Calculated properties

At the RPBE//r²SCAN+rVV10 level, the etch step (*Si)SiF3 + HF(g) → *SiH + SiF4(g) (HF breaking the last Si-Si back bond; once the site has reacted with 2 HF) on (100) surface of Si0.5Ge0.5 in the 2×1 reconstruction with one H at each end of every dimer (starting coordination of the Si site: 3 F at 1.58, 1.59, 1.59 Å + 1 Si at 2.33 Å, scissile bond 2.33 Å, A_cell = 1.22 nm²) (remark: r2SCAN+rVV10 missed its lab check on barriers; may include the relief of strain in an etched pit; one random arrangement of the alloy) shows an E_a,rev (from adsorbed products) of 3.08 eV.